Computed values

* Ti4Ni4In2SbAs (I-4): PET-OMat-S+D3(BJ) (machine-learned potential) bulk modulus 134 GPa
* CsKPdH2 (I4mm, no. 107): PET-MAD-S 1.6 (machine-learned potential) bulk modulus 16 GPa
* Mg4PAsI2 (P2/m): DFT (r2SCAN) bulk modulus 45 GPa
* Cr2GaB (P63/mmc): DFT-PBEsol bulk modulus 192 GPa
* CaIr2SiSn (I4mm, no. 107): hybrid DFT (HSE06) bulk modulus 123 GPa
* HfNb3CN3 (Amm2, no. 38): SevenNet-l3i5 (machine-learned potential) bulk modulus 282 GPa
* Mg2Zn2STe3 (Pmm2, no. 25): SevenNet-0 (machine-learned potential) bulk modulus 43 GPa
* BaSr3Mg2Sb2As2 (Cm): HISS bulk modulus 38 GPa
* SrRu2Si2 (I4/mmm, no. 139): PET-OMAD-S (machine-learned potential) bulk modulus 94 GPa
* ZrCuGa (F-43m, no. 216): PET-OMat-S (machine-learned potential) bulk modulus 110 GPa
* LiNa2AgI4 (I-42m, no. 121): DFT-PBEsol bulk modulus 15 GPa
* AgBC4P4 (P-43m, no. 215): DFT-PBEsol bulk modulus 34 GPa
* LaZr2Ni (P4/mmm, no. 123): DFT-PBEsol bulk modulus 79 GPa
* LaTiPd2 (P4/mmm, no. 123): MACE-MPA-0 (machine-learned potential) bulk modulus 87 GPa
* Ga5C3N (P63mc, no. 186): DFT-PBEsol bulk modulus 153 GPa
* HfVTi2N4 (Pmmm, no. 47): PET-MAD-S 1.6 (machine-learned potential) bulk modulus 257 GPa